At the TASK level, an N vacancy near the Si3N4/GaN interface, polar faces of GaN (5.1 Å into the amorphous Si3N4 from interface 1, the Ga face, (0001), of GaN against Si3N4, at a site bonded to 3 Si) (remark: one site in one model; includes a wider rearrangement of the stack; the same calculation in HSE06 missed its lab check) shows a thermodynamic charge transition level ε(+1/0) referenced to the GaN valence band maximum of 2.16 eV and a thermodynamic charge transition level ε(0/-1) referenced to the GaN valence band maximum of 2.67 eV.
According to HISS, an N vacancy near the SiO2/GaN interface, polar faces of GaN (5.9 Å into the GaN from interface 2, the N face, (000-1), of GaN against SiO2, at a site bonded to 4 Ga) (remark: one site in one model; a metastable level in HSE06; the same calculation in HSE06 missed its lab check) has a thermodynamic charge transition level ε(+2/+1) referenced to the GaN valence band maximum of 0.76 eV.
At the TASK level, near-interface O vacancy in Al2O3/GaN(0001) (1.1 Å into the amorphous Al2O3 from interface 1, the Ga face, (0001), of GaN against Al2O3, at a site bonded to 2 Al + 1 Ga) (remark: one site in one model; a metastable level in HSE06; includes a wider rearrangement of the stack; not converged with the cell's size; a lower structure may be missing; the same calculation in HSE06 missed its lab check) shows a thermodynamic charge transition level ε(+2/+1) referenced to the GaN valence band maximum of 1.96 eV.
At the HSE06 hybrid DFT level, an H interstitial near where pseudomorphic Al0.25Ga0.75N meets the (0001) face of GaN (2.5 Å into the GaN from interface 2, the N face, (000-1), of GaN against Al0.25Ga0.75N, bonded to 1 N at charge +1, bonded to 3 Ga at charge -1) (remark: one site in one model; one charge is only metastable; this method missed its lab check) shows a thermodynamic charge transition level ε(+1/0) referenced to the GaN valence band maximum of 3.72 eV, a trap level (+1/0) below E_C of GaN of -0.51 eV, a thermodynamic charge transition level ε(+1/0) referenced to the Al0.25Ga0.75N valence band maximum of 3.91 eV and a trap level (+1/0) below E_C of Al0.25Ga0.75N of -0.20 eV.